Simulation summary

Calculations on rhombohedral thallium(I) hexafluoroarsenate in R-3 with PET-MAD-S 1.6 (machine-learned potential) yield a volume of 15 Å³/atom. Calculations on Fe2CoNi2 in R-3m with PET-OMat-S (machine-learned potential) yield a volume of 11 Å³/atom. With HSE06, we obtain for hexagonal Cr3Hf3AsP2 in P-62m a volume of 14 Å³/atom. Calculations on orthorhombic CdZn2CuTi2MgSi2 in Amm2 with SG4 yield a volume of 15 Å³/atom.